Calculated properties

We ran SevenNet-0 (machine-learned potential) on FeCoPt [Imm2] and found that its lowest optical phonon at the zone centre (negative if imaginary) is 115.3 cm⁻¹. We ran MACE-MPA-0 (machine-learned potential) on La2Ru2Ga2C [C2/m] and found that its lowest optical phonon at the zone centre (negative if imaginary) is 72.99 cm⁻¹. When SnHgS2 [P-1] is calculated with SevenNet-0 (machine-learned potential) (remark: doubtful), the lowest optical phonon at the zone centre (negative if imaginary) is -53.50 cm⁻¹. We ran PET-MAD-S 1.6 (machine-learned potential) on Pt3S2Se2Te2 [C2/m] (remark: doubtful: it relaxed to a cell whose proportions differ from the given one's by over 8%) and found that its lowest optical phonon at the zone centre (negative if imaginary) is 53.24 cm⁻¹.